Computed values

[r2SCAN] Ir6Os3Gd2B6 (P6/mmm): shear modulus = 120.7 GPa, Young's modulus = 313 GPa
[PBE] Na2GeO3 (Cmc21): shear modulus = 27.5 GPa, Young's modulus = 70 GPa
[r2SCAN] Ga3Ta5 (I4/mcm): shear modulus = 90.6 GPa, Young's modulus = 235 GPa
[r²SCAN+rVV10] BiInCsSb (C2/m): shear modulus = 14 GPa, Young's modulus = 34 GPa
[r2SCAN] HgPd2Gd (Fm-3m): shear modulus = 14.4 GPa, Young's modulus = 41 GPa
[r2SCAN] Al3CuLa (I4mm): shear modulus = 58 GPa, Young's modulus = 141 GPa
[PBE] NiY3 (Pnma): shear modulus = 19 GPa, Young's modulus = 51 GPa
[PBE] Al2GdSi2 (P-3m1): shear modulus = 40 GPa, Young's modulus = 103 GPa
[r2SCAN] AlMgNaF6 (Cm): shear modulus = 46 GPa, Young's modulus = 114 GPa
[r²SCAN+rVV10] BaAg2Te2 (Pnma): shear modulus = 13 GPa, Young's modulus = 35 GPa
[r²SCAN+rVV10] SrCuScTe3 (Cmcm): shear modulus = 22 GPa, Young's modulus = 57 GPa
[PBE] CrMn (Pm-3m): shear modulus = 110 GPa, Young's modulus = 288 GPa
[r2SCAN] CoGdSi (P4/nmm): shear modulus = 63 GPa, Young's modulus = 153 GPa
[PBE] NiAs2O6 (P-31m): shear modulus = 80 GPa, Young's modulus = 203 GPa
[r2SCAN] YPtHg (P-62m): shear modulus = 27 GPa, Young's modulus = 75 GPa
[r2SCAN] PaNaN2 (I41/amd), non-spin-polarized: shear modulus = 58 GPa, Young's modulus = 154 GPa
[r2SCAN] Sc2ON (I41/amd): shear modulus = 149 GPa, Young's modulus = 359 GPa
[r²SCAN+rVV10] ordered Cs1.5K0.5VO3F (P-3m1): shear modulus = 12 GPa, Young's modulus = 33 GPa
[r2SCAN] MnGeO4 (I41md): shear modulus = 140 GPa, Young's modulus = 355 GPa
[r²SCAN+rVV10] KPF6 (R-3): shear modulus = 14 GPa, Young's modulus = 37 GPa
[r2SCAN] BiSc (P63/mmc), non-spin-polarized: shear modulus = 38 GPa, Young's modulus = 96 GPa
[r²SCAN+rVV10] BiTlO2 (P21/m): shear modulus = 20 GPa, Young's modulus = 48 GPa
[r2SCAN] LaEuAlO4 (I4mm): shear modulus = 90 GPa, Young's modulus = 229 GPa
[r2SCAN] Sc3SiC4 (Immm): shear modulus = 145 GPa, Young's modulus = 346 GPa
[r²SCAN+rVV10] Tm2TeO6 (P321): shear modulus = 55 GPa, Young's modulus = 147 GPa
[r2SCAN] Ru2SrP2 (I4/mmm): shear modulus = 54 GPa, Young's modulus = 135 GPa
[PBE] Be2B (P-62m): shear modulus = 100 GPa, Young's modulus = 249 GPa [expt.: Be2B (Fm-3m): shear modulus 130 GPa (ceramic, contains BeO and BeB2 impurities, some porosity)]
[PBE] V5SiB2 T2 phase: shear modulus = 172 GPa, Young's modulus = 411 GPa
[r²SCAN+rVV10] Ta3K3Si2O13 (P-62m): shear modulus = 82 GPa, Young's modulus = 199 GPa
[r²SCAN+U] calcite-type VBO3 (R-3c): shear modulus = 96 GPa, Young's modulus = 250 GPa
[r2SCAN] NiAs-type SnPt (P63/mmc): shear modulus = 48 GPa, Young's modulus = 130 GPa
[r2SCAN] IrOs5Ta2B (P4/nmm): shear modulus = 189 GPa, Young's modulus = 482 GPa